Simulation summary

initially bare monoclinic ZrO$_{2}$ ($\bar{1}$11) surface after exchanging 0.8 O nm⁻² for 2 Br apiece, surface area of 1.33 nm² per cell by r2SCAN+rVV10 (remark: from a provisional projection) -> mean ICOHP per Br-Zr bond, added Br with 2 Zr neighbors -2.40 eV, avg. Br-Zr bond order from ICOBI, added Br on 2 Zr 0.43
low-density a-InGaZnO$_{4}$ (ρ = 5.24 g/cm³), O atom (bonded to 3 In and 1 Ga; 3.14 Å from the defect) at an O vacancy (charge 0; the missing O was bonded to 2 Ga and 1 Zn; nearest metals Ga at 1.4 Å, Ga at 1.6 Å, Zn at 2.2 Å, Ga at 3.3 Å and In at 3.3 Å) by HSE06 on r2SCAN geometries (remark: such values missed their lab check; a learned potential made the glass; the sign means little, as η is near 1) -> C_Q (e²qQ/h) of ¹⁷O 2.61 MHz
gas-phase reaction Si(NMe2)3(hfac) → Si(NMe2)3 + hfac, hfac: hexafluoroacetylacetonato by a collision-limit estimate on ωB97M-V//PBE0-D3(BJ) (remark: not checked against measurements) -> maximum possible log10 k∞ at 200 °C, k∞ in s⁻¹ -30.7, maximum possible log10 k∞ at 300 °C, k∞ in s⁻¹ -21.5, maximum possible log10 k∞ at 400 °C, k∞ in s⁻¹ -15.0
gas-phase reaction TaCl5(PH3) → TaCl5 + PH3 by a collision-limit estimate on PBE0-D3(BJ) (remark: not checked against measurements) -> maximum possible log10 k∞ at 200 °C, k∞ in s⁻¹ 10.2, maximum possible log10 k∞ at 300 °C, k∞ in s⁻¹ 11.4, maximum possible log10 k∞ at 400 °C, k∞ in s⁻¹ 12.3
clean (10$\bar{1}$0) surface of GaN, surface Ga atom (bonded to 4 N, and to Hf of the adsorbate; 1.2 Å below the adsorbate-free surface's top heavy atom) beside the adsorbed product of the step HfCl4 → HfCl3* + Cl*, adsorbed at an areal density of 1.01/nm² by r2SCAN+rVV10 (remark: the product may have lower forms) -> shortest Ga–N bond length 1.85 angstrom, maximum Ga–N bond length 2.01 angstrom, Ga(surface)-Hf(adsorbate) bond distance 2.67 angstrom
SiH$_{2}$N(CH$_{3}$)$_{2}$* → SiHN(CH$_{3}$)$_{2}$* + H* on Ni/Si-terminated NiSi(111) by harmonic transition-state theory on RPBE//rev-vdW-DF2 (remark: the surface itself rearranges) -> log10 of the forward rate constant in s⁻¹ at 200 °C 5.3, log10 of the forward rate constant in s⁻¹ at 300 °C 6.6, log10 of the forward rate constant in s⁻¹ at 400 °C 7.5, log10 of the reverse rate constant in s⁻¹ at 300 °C, per site at unit coverages 3.3
Pca2₁ Hf$_{0.5}$Zr$_{0.5}$O$_{2}$ with an uncompensated oxygen-vacancy concentration of 1.56% of the O sublattice, biaxially strained (+2%) (001) film, one Hf$_{16}$Zr$_{16}$O$_{63}$ special quasi-random supercell, monodomain state, direction 1 the long axis and direction 3 the polar axis, with P measured from fluorite by r2SCAN+rVV10 -> clamped-ion piezoelectric constant e33 0.60 C/m², internal-strain contribution to the piezoelectric constant e33 -2.92 C/m², clamped-ion component C33 of the elastic tensor 412 GPa
wurtzite ZnO alloyed with Mg at 50% of cation sites, with Mg filling contiguous (0001) planes in turn, fully relaxed Zn$_{24}$Mg$_{24}$O$_{48}$ supercell by LDA (remark: not checked against measurements) -> unit-cell parameter a 3.221 angstrom, c-axis length 5.075 angstrom
the gas-phase ion-pair formation e⁻ + GeCl4(NH3) → GeCl3(NH3)⁺ + Cl⁻ + e⁻ by r2SCAN-D4//ωB97X-D3(BJ) (remark: not checked against measurements) -> thermodynamic threshold (T = 0 K) 6.31 eV
O vacancy in amorphous In–Ga–Zn–O with a cation ratio In:Ga:Zn of 2:1:3, 162-atom supercell, sample 5 by HSE06 + transition-state theory with r2SCAN prefactors (remark: a learned potential made the glass; not checked against measurements) -> activation energy E$_{a}$ for diffusion of the defect with charge +2 between 100 and 400 °C 1.38 eV, log10 of the diffusion pre-exponential factor D$_{0}$ in cm²/s, charge state +2, 100 to 400 °C -2.4
cleavage of hydrogen from surface-bound CH$_{2}$CH, with C$_{2}$H$_{2}$ and H both staying adsorbed, on C54-TiSi$_{2}$(111) terminated by silicon by rev-vdW-DF2 (remark: this method missed its lab check) -> energy barrier for the surface reaction from the adsorbed initial state 0.66 eV
SiO$_{2}$ film on the Si(001) substrate, Si atom (bonded to 3 O at 1.62 to 1.64 Å and 1 Si at 2.57 Å; 1.3 Å from the defect's centre; 1.2 Å into the amorphous SiO2 from the interface) at an O vacancy (charge 0; 0.5 Å into the amorphous SiO2 from the interface) in a stack by PBEsol ΔSCF on HSE06 geometries (remark: atoms' shifts narrowly missed their lab check; one small model of the interface; the frozen core made Si's shifts 12% too large in test molecules; includes this model's interface dipole) -> BE(Si 2p) − mean BE(Si 2p inside defect-free Si) 2.57 eV, ΔE$_{init}$(Si 2p) relative to the mean binding energy inside the defect-free Si 1.52 eV, final-state contribution to the Si 2p core-level shift relative to the mean line inside defect-free Si 1.05 eV